Computed values

formula & space group & system & theory & remark & result \\
\hline
In-Ga-Zn oxide (amorphous, 2:1:1 metal atomic ratio) & - & O atom (neighbours Zn at 1.98 Å (which has 5 O), In at 2.07 Å (6 O), In at 2.08 Å (4 O); 2.6 Å from the defect) at an O vacancy holding one H (charge 0; as H on metal; the missing O was bonded to 3 In and 1 Zn; nearest metals Ga at 1.7 Å, In at 1.8 Å, In at 2.3 Å, Zn at 2.9 Å and In at 3.6 Å) & LAK on r2SCAN geometries & not checked against measurements; a learned potential made the glass; this form is never the stable one in HSE06 & ¹⁷O isotropic hfcc -51.0 MHz; ¹⁷O HFC tensor principal value of least magnitude -39.4 MHz; ¹⁷O HFC tensor principal value of intermediate magnitude -40.0 MHz; oxygen-17 principal hyperfine parameter A of largest magnitude -73.8 MHz \\
Σ5 (740)/(810)[001] asymmetric tilt boundary in an fcc Al bicrystal & - & - & r²SCAN & not checked against measurements & work of separation (W_sep) 1.62 J m-2 \\
gas-phase dissociation WCl5(OiPr)⁻ → WCl5 + OiPr⁻ & - & - & ωB97M-V//ωB97X-D3(BJ) & not checked against measurements; far from the other functionals & ΔE of dissociation at 0 K 5.00 eV \\
amorphous InGaZnO4 of low density (5.24 g/cm³) & - & In atom (bonded to 5 O; 3.32 Å from the defect) at interstitial H (charge -1; as H on metal; nearest metals In at 1.8 Å, Zn at 2.7 Å, Zn at 2.7 Å, Ga at 2.9 Å and Ga at 3.3 Å) & r²SCAN & such values missed their lab check, which had only other elements; a learned potential made the glass; usually not the lowest form at this charge & nuclear quadrupole interaction constant C_Q(¹¹⁵In) -190 MHz; electric-field-gradient (EFG) asymmetry η 0.84 \\
polar o-phase ZrO2 with Ge on 6.25% of cation sites, the dopants occupying neighbouring cation planes one after another, perpendicular to the Pca2_1 c axis & - & 0 GPa, relaxed Zr30Ge2O64 supercell, single domain, 1-axis on the long axis, 3-axis on the polarization vector as defined from cubic fluorite & LDA & not checked against measurements; uncertain, as one strain is very soft & piezoelectric strain constant d33 -2.8 pm/V; piezoelectric strain constant d31 -1.9 pm/V; piezoelectric strain constant d32 -4.1 pm/V; piezoelectric strain constant d15 -5.5 pm/V; piezoelectric strain constant d24 13.8 pm/V \\
Ru & No. 194 & Ge solute–vacancy exchange jump into a neighboring Ru site, 2.64 Å hop along (0.33, 0.67, 0.5) in fractional coordinates & r²SCAN & not checked against measurements & saddle-point energy relative to the initial state 0.57 eV \\
In-Ga-Zn oxide (amorphous, 1:3:2 metal atomic ratio) & - & Ga atom (bonded to 4 O; 2.94 Å from the defect) at interstitial H (charge -1; as H on metal; nearest metals Zn at 1.6 Å, Ga at 1.8 Å, Zn at 2.8 Å, Zn at 2.9 Å and Ga at 2.9 Å) & r²SCAN & not checked against measurements; a learned potential made the glass; usually not the lowest form at this charge; without the cell's charged background, about 0.2 eV higher per unit of positive charge; with the core hole its sign may differ & initial-state Ga 1s binding energy relative to the average for gallium in the defect-free film -0.27 eV; Ga 1s binding energy shift without final-state effects, relative to the same atom in the absence of the defect -0.33 eV \\
Ge(110)-H surface & - & reaction PH3(g) + H* → PH2* + H2(g) (exchange with a surface group; the two bonds swap partners) at a surface Ge atom, 1.36 nm² surface cell & rev-vdW-DF2//r2SCAN+rVV10 & not checked against measurements & E_ads before reaction (negative = bound) -0.15 eV; reaction energy after desorption of the gaseous product, relative to the separated reactants -0.33 eV; energy of reaction from isolated reactants to adsorbed products, before any product desorbs -0.37 eV; energy needed to release the adsorbed product into the gas phase 0.04 eV \\
InGaZnO4 (R3m) with Ta on 11.1% of the In sites (1.4×10²¹ cm⁻³) & - & crystal with Ga and Zn in separate layers, periodic array of neutral dopants, at the undoped r2SCAN lattice, no spin-orbit coupling & LAK on r2SCAN geometries & not checked against measurements; its carriers are neither clearly free nor bound & ΔE_VBM (doped minus undoped, host cores aligned) 0.026 eV; valence-band-edge spectral weight after doping 98 %; tantalum character of the valence band edge 0.0 %; shift of the conduction band minimum on doping, referenced to the host atomic cores -0.007 eV; unfolded spectral weight of the conduction band minimum 98 %; Ta character at the bottom of the conduction band 1.8 % \\
wurtzite ZnO with Mg on 33.3% of the cation sites & - & (0001) film at -2% biaxial strain, one quasi-random Zn32Mg16O48 cell & r2SCAN+rVV10 & not checked against measurements & piezoelectrically stiffened longitudinal sound velocity along the c axis 7.33 km/s \\
CH2F2 adsorbed on α-cristobalite SiO2(101) with a mixed termination of 2.4 trimethylsiloxy and 2.4 OH nm⁻² & - & non-dissociative adsorption, θ = 0.61 nm⁻² & r2SCAN+rVV10 & one of several forms of this termination & minimum H-bond length, surface O-H···F (H···acceptor distance) 1.93 Å; largest change in C–F bond distance upon adsorption 0.017 Å; largest change in C–H bond distance upon adsorption -0.002 Å \\
gaseous GaF3(py) & - & name: trifluoro(pyridine)gallium & binary-encounter-Bethe (BEB) theory on Hartree-Fock orbitals with an ωB97M-V threshold & not checked against measurements & total ionisation cross section σ_ion for 100 eV electrons 15.4 Å²; total ionisation cross section σ_ion for 200 eV electrons 13.5 Å²; total ionisation cross section σ_ion for 500 eV electrons 8.68 Å²; total ionisation cross section σ_ion for 1000 eV electrons 5.51 Å² \\
gaseous Si(iBu)Cl3 & - & - & PBE0-D3(BJ) & - & molecular dipole moment 2.33 D; E_HOMO -8.81 eV; calculated HOMO–LUMO gap 8.43 eV; ZPVE 336.2 kJ mol⁻¹; standard molar entropy at 298 K 439 J/(mol K); harmonic IR peak position of the most intense band 594 1/cm \\
clean W(110) & - & reaction AlMe3 → AlMe2* + Me* (AlMe3 = trimethylaluminium) at a full inhibitor layer of bis(dimethylamino)dimethylsilane (bound by SiMe2(NMe2)2 → SiC4H12N* + C2H6N*; 1.3 per nm²), less one molecule per cell,, 1.48 nm² supercell & optB88-vdW//r2SCAN+rVV10 & not checked against measurements; from a constrained structure, not a true saddle & ΔE‡ relative to the separated reactants -1.59 eV; activation barrier from the adsorbed state 0.29 eV \\
gas-phase reaction TiCl3(OiPr) → TiCl3(OH) + propene & - & - & CCSD(T)//PBE0-D3(BJ) & not checked against measurements & Δ‡H at 298 K (one step) 199.2 kJ mol⁻¹ \\
bixbyite In2O3 & - & (Zn_In–F_O) defect complex, charge 0, on the In site with 6 O at 2.13 to 2.23 Å, atom: Zn with 5 O at 2.04 to 2.23 Å and 1 F at 2.61 Å, part of the defect & r²SCAN & - & ground-state partial charge on zinc from Bader analysis 1.35 e \\